DFT results

monoclinic zirconium(IV) selenide [P2$_1$/m] by GFN1-xTB (tight binding) (remark: doubtful: it relaxed to a cell whose proportions differ from the given one's by over 8%) -> volume 23.2 Å^3/atom
rhombohedral TiSiC$_2$ [R3m] by r2SCAN -> volume 11.7 Å^3/atom
tetragonal SnIn$_2$MgAs$_4$ [I$\bar{4}$2m], under biaxial strain of +1.5% in the (001) plane by r2SCAN -> volume 28.4 Å^3/atom
NbAu5 [Cmmm] by optB88-vdW -> volume 18.0 Å^3/atom
tetragonal Zn$_5$Ni$_4$Pd [P4/mmm] by r2SCAN -> volume 12.0 Å^3/atom
In4GaAlNP5 [Cm] by PBEsol -> volume 21.9 Å^3/atom
Nb2Al [I4/mcm] by PBEsol -> volume 17.0 Å^3/atom
orthorhombic distrontium silicate [Fddd] by r2SCAN -> volume 15.1 Å^3/atom